| Compound | Space group | Theory | Remark | Computed band gap [eV] |
|---|---|---|---|---|
| YTa2N2 | R-3m | r²SCAN | - | 0.00 |
| CsK2Bi | Fm-3m, no. 225 | HSE06 with spin-orbit coupling | - | 0.59 |
| CsCd2Br5 | P31m, no. 157 | HSE | - | 3.60 |
| CsKCuSb | Cmcm, no. 63 | HSE | - | 1.20 |
| SnAs2S | R3m, no. 160 | HSE | - | 0.00 |
| Ag2PbGeSe4 | I222, no. 23 | r²SCAN+rVV10 | - | 0.25 |
| TmPO4 | I4_1/amd, no. 141 | HSE | 4f levels left out | 8.39 |
| AgAu2I3 | P-421m | r²SCAN+rVV10 | - | 1.54 |